Calculated properties

According to rVV10, Ba2GdInTe5 (barium gadolinium indium telluride) (Cmc21, orthorhombic) has a formation energy of -1.32 eV per atom.
According to r2SCAN+rVV10, GdFe3(BO3)4 (R32) (remark: in its own antiferromagnetic order) has a net magnetic moment of 0.00 μB per atom.